Simulation summary

With HSE06-D3(BJ)//r2SCAN+rVV10, we obtain for the reaction Al(CH3)3(g) → Al(CH3)2* + CH3* (dissociative adsorption) at the two atoms of one dimer (bare Si and bare Si) on otherwise chlorine-terminated Si(001)-2×1 surface (2.36 nm² cell) (remark: its k-points omit Γ, so the gap may be too wide) a calculated energy gap of the unreacted thin slab including surface states of 1.56 eV, a slab HOMO energy vs. vacuum before reaction of -6.31 eV, an energy of the slab's lowest unoccupied state relative to the vacuum level before reaction of -4.75 eV and a calculated gap between the highest occupied and lowest unoccupied levels of the thin slab bearing the adsorbed products (surface states included) of 2.28 eV.